## NiCrSb2 in #164
r²SCAN results
wavelength of the dip in reflectivity: 420 nm
reflectivity at the dip wavelength: 44 %

## BaPt2Ga in R-3m
r²SCAN results
wavelength of the dip in reflectivity: 430 nm
reflectivity at the dip wavelength: 40 %

## YZnGa in P-6m2
r²SCAN results
wavelength of the dip in reflectivity: 500 nm
reflectivity at the dip wavelength: 39 %

## Ba3O2F in #71
r²SCAN results
wavelength of the dip in reflectivity: 500 nm
reflectivity at the dip wavelength: 0.0 %

## Au2Pd6Sc in #136
r²SCAN results
wavelength of the dip in reflectivity: 430 nm
reflectivity at the dip wavelength: 50 %

## Hf2Zr in Cmcm
r²SCAN results
wavelength of the dip in reflectivity: 670 nm
reflectivity at the dip wavelength: 56 %

## La2Rh5SnB2 in P4/mbm
r²SCAN results
wavelength of the dip in reflectivity: 690 nm
reflectivity at the dip wavelength: 41 %

## Cu4PdSr2Si3 in #115
r²SCAN results
wavelength of the dip in reflectivity: 480 nm
reflectivity at the dip wavelength: 46 %

## Ga4Nb2Hf in #139
r²SCAN results
wavelength of the dip in reflectivity: 540 nm
reflectivity at the dip wavelength: 45 %

## Rh2La2H5 in #74
r²SCAN results
wavelength of the dip in reflectivity: 560 nm
reflectivity at the dip wavelength: 28 %

## B2 AlOs
r²SCAN results
wavelength of the dip in reflectivity: 480 nm
reflectivity at the dip wavelength: 12 %

## La3RhAg2 in Cmmm
r²SCAN results
wavelength of the dip in reflectivity: 720 nm
reflectivity at the dip wavelength: 48 %

## PdTa in #129
r²SCAN results
wavelength of the dip in reflectivity: 610 nm
reflectivity at the dip wavelength: 52 %

## Zn4Mg6La in #187
r²SCAN results
wavelength of the dip in reflectivity: 560 nm
reflectivity at the dip wavelength: 65 %

## Fe2Ca2C3 in #12
r²SCAN results
wavelength of the dip in reflectivity: 740 nm
reflectivity at the dip wavelength: 38 %

## Rh2RuTa3 in #74
r²SCAN results
wavelength of the dip in reflectivity: 690 nm
reflectivity at the dip wavelength: 49 %

## PtNi2Zr in #119
r²SCAN results
wavelength of the dip in reflectivity: 720 nm
reflectivity at the dip wavelength: 50 %

## InSc in #123
r²SCAN results
wavelength of the dip in reflectivity: 650 nm
reflectivity at the dip wavelength: 45 %

## Ni4CrSc in #216
r²SCAN results
wavelength of the dip in reflectivity: 400 nm
reflectivity at the dip wavelength: 44 %

## CuIrMgSc in #216
r²SCAN results
wavelength of the dip in reflectivity: 460 nm
reflectivity at the dip wavelength: 42 %

## β-LiSn in I41/amd
r²SCAN results
wavelength of the dip in reflectivity: 680 nm
reflectivity at the dip wavelength: 57 %

## ZnPd9Nb2 in #123
r²SCAN results
wavelength of the dip in reflectivity: 440 nm
reflectivity at the dip wavelength: 59 %

## Ga9Zn2Ca3 in #71
r²SCAN results
wavelength of the dip in reflectivity: 700 nm
reflectivity at the dip wavelength: 59 %

## DyMgIn in P-62m
r²SCAN results
wavelength of the dip in reflectivity: 580 nm
reflectivity at the dip wavelength: 58 %